DFT results

r2SCAN+rVV10 run on GeTeS (P21/c, monoclinic) finished: bulk modulus = 18 GPa